Simulation summary

Task: estimate the r2SCANh result for Ca7VMo8O32 (P1).
Answer: density 4.38 g/cm³ and energy above competing phases 32 meV/atom

Q: What does r2SCAN, against HSE06's band edges give for yttrium at the zirconium position (Y$_\text{Zr}$) in HZO (P-4m2)?
A: The defect's donor level, below the conduction-band bottom is 4.86 eV, the defect's acceptor level, above the valence-band top is 1.10 eV and the defect's deepest level, from the nearer band edge is 1.10 eV.

Q: What does r2SCAN+rVV10 give for the SrInBi$_{2}$(201) surface (P4/nmm)?
A: The surface energy is 0.44 J/m².

Q: What does r²SCAN give for the (110) surface of Mg6Ga7O16 (I-43d) (remark: perhaps lowered by a distortion)?
A: The surface energy is 0.67 J/m².